Calculated properties

Compound, Case, Functional, Remark, min. Ru-Al bond distance [Å], Largest bond length d(Ru–Al) [Å], Smallest bond length d(Ru–Ru) [Å], Maximum bond distance r_max(Ru–Ru) [Å], d_min(Ru_surf–Cl_ads) [Å], Longest surface–adsorbate Ru–Cl bond [Å]
clean (110) surface of RuAl, "surface Ru atom (bonded to 6 Al and 4 Ru, and to 2 Cl of the adsorbate; 0.2 Å above the adsorbate-free surface's top heavy atom) beside reacted NbCl5 (split into Cl3Nb (on Al and Ru) and 2 × Cl (on Al and Ru)), θ = 1.00 nm⁻²", r²SCAN+rVV10, other products may be lower, 2.62, 2.69, 2.92, 3.11, 2.49, 2.50